DFT results

PBEsol predicts that the (1 0 0) face of NbRhPtCu (No. 119) (t_film = 5.9 Å) has a surface formation energy of 2.81 J/m^2.
PET-OMAD-S (machine-learned potential) gives the (1 1 0) face of Pt3Ag7 (No. 25) (t_film = 6.9 Å) a surface formation energy of 1.17 J/m^2.
BEEF-vdW gives the (001) surface of Mg8Rh2Au (C2/m) (18.5 Å film) (remark: doubtful: it includes the strain energy of another functional's geometry) a surface formation energy of 1.37 J/m^2.
PBEsol gives the (0 1 0) face of V6Mo2Mn (No. 12) (t_film = 6.4 Å) a surface formation energy of 3.00 J/m^2.
HISS+SOC gives the (1 1 0) face of Cs2Ga2As2O (No. 12) (t_film = 7.6 Å) (remark: doubtful: it includes the strain energy of another functional's geometry) a surface formation energy of 0.31 J/m^2.
HSE06 gives the (1 1 0) face of TaCu2Zn3 (No. 123) (t_film = 6.0 Å) (remark: doubtful: it includes the strain energy of another functional's geometry) a surface formation energy of 1.73 J/m^2.
HSE06 gives the (101) surface of Ti4CuGa5 (P4/m) (13.1 Å film) (remark: doubtful: it includes the strain energy of another functional's geometry) a surface formation energy of 2.21 J/m^2.
r2SCAN gives the (0 1 0) face of NiIn2 (No. 70) (t_film = 7.0 Å) a surface formation energy of 0.84 J/m^2.
PBEsol gives the (100) surface of Zr2NbSi2 (P4/mbm) (10.3 Å film) a surface formation energy of 2.73 J/m^2.
EAM (force field) predicts that the (1 1 0) face of NiAu4 (No. 87) (t_film = 8.9 Å) has a surface formation energy of 1.27 J/m^2.
MACE-MPA-0 (machine-learned potential) gives the (0 0 1) face of FePd5Cu6 (No. 71) (t_film = 11.5 Å) a surface formation energy of 1.33 J/m^2.
PET-MAD-S 1.6 (machine-learned potential) gives the (1 0 0) face of BaAgSeF (No. 129) (t_film = 8.6 Å) a surface formation energy of 0.65 J/m^2.
r2SCAN gives the (11-20) face of TiNiAl2 (No. 156) (t_film = 9.8 Å) a surface formation energy of 1.45 J/m^2.
r2SCAN gives the (0 1 0) face of Cd4HgSeTe4 (No. 8) (t_film = 9.1 Å) a surface formation energy of 0.25 J/m^2.
HSE06 gives the (11-20) face of Ni2Sn (No. 194) (t_film = 8.5 Å) (remark: doubtful: it includes the strain energy of another functional's geometry) a surface formation energy of 1.41 J/m^2.
PET-OMAD-S (machine-learned potential) gives the (1 0 0) face of BaPd2InAl (No. 129) (t_film = 4.6 Å) a surface formation energy of 0.68 J/m^2.